Simulation summary

| Compound | Case | Functional | Remark | Charge-state transition level (2+/0) under the CBM [eV] | Charge-state transition level (2+/1+) under the CBM [eV] | Charge-state transition level (1+/0) under the CBM [eV] | Charge-state transition level (2+/0) referenced to the VBM [eV] | Charge-state transition level (2+/1+) referenced to the VBM [eV] | Charge-state transition level (1+/0) referenced to the VBM [eV] |
|---|---|---|---|---|---|---|---|---|---|
| self-trapped holes (a peroxide at charge +2) in amorphous Ga-Zn oxide (Ga:Zn = 5:1) | on atoms within a few Å of an O site at the top of the valence band, originally bonded to Ga at 1.82 Å, Ga at 1.86 Å, Ga at 1.92 Å | HSE06 (relaxed in HSE06) | a learned potential made the glass; not checked against measurements, and a related check on crystals missed; one site in one model | 2.65 | 1.97 | 3.33 | 0.86 | 1.54 | 0.18 |